Calculated properties

formula  case  method  d(Ga–Ge) at the TS (bond formed) [angstrom]  d(C–Ge) at the TS (bond formed) [angstrom]  transition-state interatomic distance of the Ga–C bond broken in the reaction [angstrom]  lower bound on ν_imag at the transition state [cm^-1]
Ge(110) with H termination away from the reaction site  reaction Ga(C2H5)3(g) → Ga(C2H5)2* + C2H5* (dissociative adsorption) at two bonded surface atoms (bare Ge and bare Ge), surface cell area 1.36 nm²  r²SCAN+rVV10  2.60  2.49  2.22  332